Calculated properties

## PtMoTe4 (P2/m)
DFT (LDA) results
density of states within about 0.2 eV of the Fermi level: 0.679 states/eV per atom

## BVO₄ (I4̄, No. 82), under an applied pressure of 6 GPa
MS2 results
mean electron effective mass: 2.81 m_e

## MoSSe, 2D sheet
HSE06@PBE results
remark: doubtful
electron affinity: 4.1 eV

## InTl (R3̄m, No. 166)
DFT-PBE results
calculated band gap: 0.0 eV
experimental value: InTl (phase not stated): band gap 0 eV (a metal, no gap)

## W₂SSe₃ (P3̄m1, No. 164)
DFT (LDA) results
remark: doubtful: it includes the strain energy of another functional's geometry
energy relative to the P3m1 order: 1.343 meV/atom

## Al₃AuGd (I4mm, No. 107)
MACE-MPA-0 (machine-learned potential) results
volume: 20 Å³/atom

## Ni₆PtMn (P4/mmm, No. 123)
revPBE results
net magnetic moment: 1.0 μB/atom

## tungsten(VI) oxide (P4̄2₁m, No. 113)
DFT-PBE results
density: 6.708 g/cm³
mean distance to the nearest neighbour: 1.810 Å
lattice constant a: 7.648 Å
lattice constant c: 3.925 Å
shortest distance from W to another atom: 1.787 Å
experimental value: WO3 (P21/c): density 7.16 g/cm³ (crystalline, approximate)